First-principles data

trigonal Ba3CoRu2O9 (space group P-3m1), calculated at 300 K / r2SCAN+U / lattice thermal conductivity: 6.3 W/(m·K) / k_L (no isotope scattering): 6.4 W/(m·K) / phonon thermal conductivity for a grain size of 100 nm: 4.3 W/(m·K) / thermal diffusivity of the lattice: 2.4 mm²/s / isochoric heat capacity per unit volume: 2.60 MJ/(m³ K) / C_v-weighted anharmonic phonon linewidth as % of frequency: 1.6
Mg2GeSe4 (space group Pnma), at 300 K / r2SCAN / lattice thermal conductivity: 2.7 W/(m·K) / k_L (no isotope scattering): 2.8 W/(m·K) / phonon thermal conductivity for a grain size of 100 nm: 1.9 W/(m·K) / thermal diffusivity of the lattice: 1.7 mm²/s / isochoric heat capacity per unit volume: 1.62 MJ/(m³ K) / C_v-weighted anharmonic phonon linewidth as % of frequency: 2.4
orthorhombic YOS (space group Cmce), calculated at 600 K / r2SCAN / lattice thermal conductivity κ_L in the a direction: 1.9 W/(m·K) / κ_lat (b axis): 4.3 W/(m·K) / lattice thermal conductivity along the c axis: 4.0 W/(m·K)
Ca6Sn2Ge (space group P-62m), at 600 K / r2SCAN / lattice thermal conductivity κ_L in the a direction: 0.72 W/(m·K) / κ_lat (b axis): 0.72 W/(m·K) / lattice thermal conductivity along the c axis: 0.79 W/(m·K)
monoclinic Mn2TiSe4 (space group Cm), calculated at 300 K / r2SCAN / lattice thermal conductivity: 1.5 W/(m·K) / k_L (no isotope scattering): 1.5 W/(m·K) / phonon thermal conductivity for a grain size of 100 nm: 1.2 W/(m·K) / thermal diffusivity of the lattice: 0.78 mm²/s / isochoric heat capacity per unit volume: 1.88 MJ/(m³ K) / C_v-weighted anharmonic phonon linewidth as % of frequency: 4.0
rhombohedral Sn3TeSe8 (space group R-3m), calculated at 600 K / r2SCAN+rVV10 / lattice thermal conductivity: 2.2 W/(m·K) / k_L (no isotope scattering): 2.2 W/(m·K) / phonon thermal conductivity for a grain size of 100 nm: 1.7 W/(m·K) / thermal diffusivity of the lattice: 1.4 mm²/s / isochoric heat capacity per unit volume: 1.52 MJ/(m³ K) / C_v-weighted anharmonic phonon linewidth as % of frequency: 4.3
trigonal BaSn(PO4)2 (space group P-3), calculated at 300 K / r2SCAN / lattice thermal conductivity κ_L in the a direction: 2.8 W/(m·K) / κ_lat (b axis): 2.8 W/(m·K) / lattice thermal conductivity along the c axis: 1.5 W/(m·K)
BaNdCuO2(BO3) (space group P4bm), at 600 K / r2SCAN / lattice thermal conductivity: 1.8 W/(m·K) / k_L (no isotope scattering): 1.8 W/(m·K) / phonon thermal conductivity for a grain size of 100 nm: 1.6 W/(m·K) / thermal diffusivity of the lattice: 0.60 mm²/s / isochoric heat capacity per unit volume: 2.95 MJ/(m³ K) / C_v-weighted anharmonic phonon linewidth as % of frequency: 6.8
GeS2 (space group P42/nmc), at 600 K / r2SCAN+rVV10 / lattice thermal conductivity κ_L in the a direction: 17 W/(m·K) / κ_lat (b axis): 17 W/(m·K) / lattice thermal conductivity along the c axis: 0.64 W/(m·K)
tetragonal HfZrO4 (space group I41md), calculated at 600 K / r2SCAN / lattice thermal conductivity κ_L in the a direction: 6.3 W/(m·K) / κ_lat (b axis): 6.3 W/(m·K) / lattice thermal conductivity along the c axis: 8.8 W/(m·K)
SrCaTe2 (space group R-3m), at 300 K / r2SCAN+rVV10 / lattice thermal conductivity κ_L in the a direction: 6.6 W/(m·K) / κ_lat (b axis): 6.6 W/(m·K) / lattice thermal conductivity along the c axis: 7.1 W/(m·K)
KAu(IO3)4 (space group P1), at 300 K / r2SCAN / lattice thermal conductivity: 0.78 W/(m·K) / k_L (no isotope scattering): 0.79 W/(m·K) / phonon thermal conductivity for a grain size of 100 nm: 0.70 W/(m·K) / thermal diffusivity of the lattice: 0.40 mm²/s / isochoric heat capacity per unit volume: 1.95 MJ/(m³ K) / C_v-weighted anharmonic phonon linewidth as % of frequency: 4.3
monoclinic Ag2Ga2TeSe3 (space group C2), calculated at 300 K / r2SCAN+rVV10 / lattice thermal conductivity κ_L in the a direction: 0.63 W/(m·K) / κ_lat (b axis): 0.63 W/(m·K) / lattice thermal conductivity along the c axis: 0.70 W/(m·K)
Sr4AlRuO8 (space group Cmmm), at 300 K / r2SCAN / lattice thermal conductivity: 7.0 W/(m·K) / k_L (no isotope scattering): 7.0 W/(m·K) / phonon thermal conductivity for a grain size of 100 nm: 4.7 W/(m·K) / thermal diffusivity of the lattice: 2.8 mm²/s / isochoric heat capacity per unit volume: 2.53 MJ/(m³ K) / C_v-weighted anharmonic phonon linewidth as % of frequency: 2.0
tetragonal Ba2IrO4 (space group I41/acd), calculated at 300 K / r2SCAN (remark: metallic, and in good metals electrons carry most of the heat; the lattice part leaves out scattering by electrons, so may be too high) / lattice thermal conductivity: 2.7 W/(m·K) / k_L (no isotope scattering): 2.7 W/(m·K) / phonon thermal conductivity for a grain size of 100 nm: 2.2 W/(m·K) / thermal diffusivity of the lattice: 1.2 mm²/s / isochoric heat capacity per unit volume: 2.31 MJ/(m³ K) / C_v-weighted anharmonic phonon linewidth as % of frequency: 4.9
orthorhombic Bi3CoO7 (space group Ama2), calculated at 600 K / r2SCAN+U / lattice thermal conductivity κ_L in the a direction: 1.7 W/(m·K) / κ_lat (b axis): 1.3 W/(m·K) / lattice thermal conductivity along the c axis: 1.1 W/(m·K)